Computed values

Crystal; System; Method; Remark; Classical capture barrier from the configuration-coordinate curves (hole capture at charge +1) [eV]; Marcus capture barrier (hole capture at charge +1) [eV]
hafnon (HfSiO4); V_Hf defect, net spin moment: 2 μB for charge +2, 1 μB for charge +1, metastable defect configuration for charge +1; r2SCAN meta-GGA; "one charge would lose its carrier to a band; from an extrapolated curve; such barriers missed their lab check, and real ones can be far lower"; 0.20; 0.19